Simulation summary

* 4H-SiC (P63mc), B on Si's site next to C on Si's site, in its lowest form at each charge: HSE06 (remark: the pair may not be bound; not checked against measurements) formation energy change ΔE_form at the VBM for defect charge -1 and a -1.5% hydrostatic change in cell volume -359 meV, formation energy change ΔE_form at the VBM for defect charge -1 and a +1.5% hydrostatic change in cell volume 345 meV, change in defect formation energy at -2% biaxial strain in the (001) plane for charge state -1, with the Fermi level at the VBM -994 meV, change in defect formation energy at +2% biaxial strain in the (001) plane for charge state -1, with the Fermi level at the VBM 709 meV, change in defect formation energy at -1% strain under uniaxial stress along [100] for charge state -1, most favorable orientation, Fermi level at the VBM -243 meV, change in defect formation energy at +1% strain under uniaxial stress along [100] for charge state -1, most favorable orientation, Fermi level at the VBM 129 meV